formula	symmetry	functional	result	lab value
NiSn(BO3)2	R-3, no. 148	r2SCAN+U	ρ_calc 5.17 g/cc; energy relative to competing phases -30 meV atom⁻¹	-
lanthanum copper silicide (LaCu3Si2)	P6/mmm, no. 191	DFT (r2SCAN)	ρ_calc 6.68 g/cc; energy relative to competing phases 228 meV atom⁻¹; cohesive energy 4.44 eV/atom; D(E_F) 0.26 per eV per atom	-
ruthenium zinc silicide (Ru5ZnSi4)	P4/mmm, no. 123	DFT (r2SCAN)	ρ_calc 9.03 g/cc; energy relative to competing phases 5 meV atom⁻¹; cohesive energy 5.74 eV/atom; D(E_F) 0.31 per eV per atom	-
lithium titanium oxide (LiTi2O4)	P-1, no. 2	r2SCAN+U	ρ_calc 3.69 g/cc; energy relative to competing phases 70 meV atom⁻¹	-
SnO2	P3221	DFT (r2SCAN)	ρ_calc 4.98 g/cc; energy relative to competing phases 421 meV atom⁻¹; cohesive energy 4.43 eV/atom	SnO2 (P42/mnm): cohesive energy = 4.76 eV per atom (heats of formation); SnO2 (rutile, P42/mnm): density = 6.994 g/cm³
ScSiTe3	P2_1/m, no. 11	r2SCAN+rVV10	ρ_calc 5.24 g/cc; energy relative to competing phases 184 meV atom⁻¹; cohesive energy 3.93 eV/atom; D(E_F) 0.32 per eV per atom	-
yttrium copper oxide (Y3CuO6)	Ia-3, no. 206	DFT (r2SCAN)	ρ_calc 5.17 g/cc; energy relative to competing phases 181 meV atom⁻¹; cohesive energy 6.24 eV/atom	-
intermetallic NiRh2	I4/mmm, no. 139	DFT (r2SCAN)	ρ_calc 11.31 g/cc; energy relative to competing phases 51 meV atom⁻¹; cohesive energy 5.13 eV/atom; D(E_F) 1.30 per eV per atom	-